Experiment gives GaGd4SbS9 (Aea2) a band gap of 2.41 eV (orthorhombic). r²SCAN with independent particles and HSE06's gap, where absorption reaches 1 per μm gives orthorhombic GaGd4SbS9 (Aea2) (on the r2SCAN structure) (remark: by direct transitions alone, 0.09 eV above the indirect gap) a computed optical gap of 3.20 eV.